Crystal & System & Method & Remark & Result \\
\hline
cluster of 2 Mn atoms on TiN(111) where the next N layer is replaced in full by NH & lowest form found, unreacted with the surface & RPBE & the same calculation in r2SCAN+rVV10 missed its lab check; an idealized termination & E$_{b}$ = [n E$_{adatom}$/slab − E$_{cluster}$/slab − (n − 1) E$_{slab}$]/n 0.07 eV; ΔE for detaching one adatom to infinite separation on the surface 0.14 eV; E$_{b}$/n relative to isolated gas-phase atoms (positive = bound) 1.61 eV \\
3-atom Mg cluster on the bare α-Al$_{2}$O$_{3}$(0001) surface & lowest form found, unreacted with the surface & rev-vdW-DF2 & the same calculation in r2SCAN+rVV10 missed its lab check & E$_{b}$ = [n E$_{adatom}$/slab − E$_{cluster}$/slab − (n − 1) E$_{slab}$]/n 0.29 eV; ΔE for detaching one adatom to infinite separation on the surface 1.01 eV; energy per atom relative to the bulk metal -0.16 eV; E$_{b}$/n relative to isolated gas-phase atoms (positive = bound) 1.53 eV \\
Ta ad-cluster of 4 atoms on Ir(111) & lowest form found, unreacted with the surface & DFT-PBEsol & the same calculation in r2SCAN+rVV10 missed its lab check; rests on an intact structure that is metastable against reacting with the surface & E$_{b}$ = [n E$_{adatom}$/slab − E$_{cluster}$/slab − (n − 1) E$_{slab}$]/n -0.35 eV; ΔE for detaching one adatom to infinite separation on the surface -0.34 eV; energy per atom relative to the bulk metal 0.47 eV; E$_{b}$/n relative to isolated gas-phase atoms (positive = bound) 8.46 eV; ΔE of fission into supported clusters of size 2 and 2 -0.34 eV \\
cluster of 6 Cu atoms on a MoS$_{2}$ monolayer & lowest form found, unreacted with the surface & rev-vdW-DF2 & the same calculation in r2SCAN+rVV10 missed its lab check & E$_{b}$ = [n E$_{adatom}$/slab − E$_{cluster}$/slab − (n − 1) E$_{slab}$]/n 0.95 eV; ΔE for detaching one adatom to infinite separation on the surface 1.72 eV; energy per atom relative to the bulk metal 1.25 eV; E$_{b}$/n relative to isolated gas-phase atoms (positive = bound) 2.35 eV; ΔE of fission into supported clusters of size 4 and 2 2.14 eV; ΔE of fission into supported clusters of size 3 and 3 2.38 eV \\
cluster of 3 Cu atoms on a WS$_{2}$ monolayer & lowest form found, unreacted with the surface & DFT-PBEsol & the same calculation in r2SCAN+rVV10 missed its lab check & E$_{b}$ = [n E$_{adatom}$/slab − E$_{cluster}$/slab − (n − 1) E$_{slab}$]/n 0.62 eV; ΔE for detaching one adatom to infinite separation on the surface 0.99 eV; energy per atom relative to the bulk metal 1.94 eV; E$_{b}$/n relative to isolated gas-phase atoms (positive = bound) 2.14 eV \\
Mo ad-cluster of 5 atoms on Al(111) & lowest form found, unreacted with the surface & r²SCAN+rVV10 & this method missed its lab check; rests on an intact structure that is metastable against reacting with the surface & E$_{b}$ = [n E$_{adatom}$/slab − E$_{cluster}$/slab − (n − 1) E$_{slab}$]/n 1.44 eV; ΔE for detaching one adatom to infinite separation on the surface 1.79 eV; energy per atom relative to the bulk metal 1.96 eV; E$_{b}$/n relative to isolated gas-phase atoms (positive = bound) 4.03 eV; ΔE of fission into supported clusters of size 3 and 2 1.74 eV \\
2-atom Ta cluster on α-SiO$_{2}$(101) (cristobalite) with a surface F density of 4.9 nm⁻² & lowest form found, unreacted with the surface & rev-vdW-DF2 & the same calculation in r2SCAN+rVV10 missed its lab check; rests on an intact structure that is metastable against reacting with the surface; the program warned about an electronic state & E$_{b}$ = [n E$_{adatom}$/slab − E$_{cluster}$/slab − (n − 1) E$_{slab}$]/n 2.94 eV; ΔE for detaching one adatom to infinite separation on the surface 5.87 eV; energy per atom relative to the bulk metal 5.14 eV; E$_{b}$/n relative to isolated gas-phase atoms (positive = bound) 3.12 eV \\
2-atom gold nucleus on clean θ-TaN(0001) (Ta-terminated) & lowest form found, unreacted with the surface & RPBE & the same calculation in r2SCAN+rVV10 missed its lab check & E$_{b}$ = [n E$_{adatom}$/slab − E$_{cluster}$/slab − (n − 1) E$_{slab}$]/n -0.07 eV; ΔE for detaching one adatom to infinite separation on the surface -0.14 eV; energy per atom relative to the bulk metal -1.09 eV; E$_{b}$/n relative to isolated gas-phase atoms (positive = bound) 3.55 eV \\
a 5-atom Rh cluster on Si(111), with one CH3 on each top Si atom & lowest form found, unreacted with the surface & rev-vdW-DF2 & the same calculation in r2SCAN+rVV10 missed its lab check; may include a change of the surface itself; an atom lies within the surface; includes the cost of raising sunken adatoms to the surface & E$_{b}$ = [n E$_{adatom}$/slab − E$_{cluster}$/slab − (n − 1) E$_{slab}$]/n -1.48 eV \\
a 3-atom Ta cluster on monolayer 1T-PtSe2 & lowest form found, including any reaction with the surface & DFT-PBEsol & the same calculation in r2SCAN+rVV10 missed its lab check; an atom lies within the surface; it reacts with the surface, and a lower structure may well be missing & E$_{b}$ = [n E$_{adatom}$/slab − E$_{cluster}$/slab − (n − 1) E$_{slab}$]/n 1.12 eV; energy per atom relative to the bulk metal -0.07 eV; E$_{b}$/n relative to isolated gas-phase atoms (positive = bound) 9.00 eV \\
2-atom Sb cluster on bare NiSi(010), in the setting Pnma, whose b is the shortest axis & lowest form found, including any reaction with the surface & r²SCAN+rVV10 & this method missed its lab check; may include a change of the surface itself; it reacts with the surface, and a lower structure may well be missing; the thin slab distorts; the surface is metastable, as it has a lower form & E$_{b}$ = [n E$_{adatom}$/slab − E$_{cluster}$/slab − (n − 1) E$_{slab}$]/n 0.01 eV; E$_{b}$/n relative to isolated gas-phase atoms (positive = bound) 3.84 eV \\
Ni_3 cluster on the clean ZrN(100) surface & lowest form found, unreacted with the surface & RPBE & the same calculation in r2SCAN+rVV10 missed its lab check & E$_{b}$ = [n E$_{adatom}$/slab − E$_{cluster}$/slab − (n − 1) E$_{slab}$]/n 0.43 eV; ΔE for detaching one adatom to infinite separation on the surface 0.50 eV; energy per atom relative to the bulk metal 0.96 eV; E$_{b}$/n relative to isolated gas-phase atoms (positive = bound) 3.17 eV \\